Computed values

r2SCAN+U predicts that rhombohedral PrNiO₃ has a nearest neighbours (Ni–O) of 1.94 Å and a nearest neighbours (Pr–O) of 2.41 Å.

r2SCAN predicts that WCuAl₂ [Cmmm, orthorhombic] has a plasma frequency of 5.84 eV, a rms Fermi velocity of 7.20 ×10⁵ m/s, a resistivity times mean free path of 10.9 ×10⁻¹⁶ Ω m², a lowest plasma frequency of 5.58 eV, a highest plasma frequency of 6.19 eV and a resistivity times mean free path along best axis of 9.59 ×10⁻¹⁶ Ω m².

r2SCAN gives Mg3ZnGa2 [Cmmm] a quadrupole coupling size (Ga) of 12.5 MHz and a highest NQR line (Ga) of 6.24 MHz.

r2SCAN gives CaH₄P₂O₈ [P1̄, triclinic] an electrons per atom (filled shells, H 1s) of 0.4, a band centre from the valence band top (filled shells, H 1s) of -7.54 eV, an electrons per atom (filled shells, P 3p) of 1.1, a band centre from the valence band top (filled shells, P 3p) of -5.21 eV, an electrons per atom (filled shells, O 2p) of 5.0 and a band centre from the valence band top (filled shells, O 2p) of -3.00 eV.

r2SCAN predicts that Ti₄Co₅Ni [P4/mmm, tetragonal] has a colour CIELAB (L*) of 77, a colour CIELAB (a*) of 0.00, a colour CIELAB (b*) of -3 and a colour CIELAB (C*) of 3.

r2SCAN predicts that Y₃RuSi₃ [C2/m, monoclinic] has an elastic constant (C46) of -0.4 GPa.

r2SCAN+rVV10 predicts that C₆H₄F₂O [P2₁2₁2₁, orthorhombic] has a hole mass (along a) of 3.6 m_e, a hole mass (along b) of 6.3 m_e and a hole mass (along c) of 35 m_e.

r2SCAN gives BaTiPt [P4/nmm] a states at the Fermi level of 1.24 per eV per atom.

r2SCAN predicts that IrGa₅ [I4/mcm, tetragonal] has a colour CIELAB (L*) of 78, a colour CIELAB (a*) of -2, a colour CIELAB (b*) of -5 and a colour CIELAB (C*) of 5.

r2SCAN gives TaNb₂Ge₂ [P4/mbm, tetragonal] a nearest neighbours (Ge–Ge) of 2.57 Å, a nearest neighbours (Nb–Ge) of 2.61 Å and a nearest neighbours (Ta–Ge) of 2.67 Å.

r2SCAN predicts that MgHgP₂O₇ [P1̄, triclinic] has a formation energy of -2.2 eV/atom.

r2SCAN predicts that Mg₃Si₂ [P4₃2₁2, tetragonal] has a mean interband ε2 from 800 to 2500 nm of 48.

r2SCAN gives Y₂O₂Te [P6₃/mmc, hexagonal] an electron effective mass of 0.64 m_e.

r2SCAN gives Ca₂GeO₄ [Fddd, orthorhombic] an elastic constant (C11) of 174 GPa, an elastic constant (C12) of 52.8 GPa, an elastic constant (C13) of 73.7 GPa, an elastic constant (C22) of 176 GPa, an elastic constant (C23) of 45.3 GPa and an elastic constant (C33) of 224 GPa.

r2SCAN+rVV10 predicts that Y₄GeBi₂Se [P2/m, monoclinic] has a states at the Fermi level of 0.14 per eV per atom.

r2SCAN shifted to the HSE06 gap gives Rb2LiRuF6 [Fm-3m] a refractive index at long wavelengths of 1.57, an electronic permittivity of 2.45, a refractive index at 589 nm of 1.58, an onset of direct absorption at 1 per μm of 4.07 eV, a calculated onset above band gap of 1.41 eV and an onset of direct absorption at 10 per μm of 7.09 eV.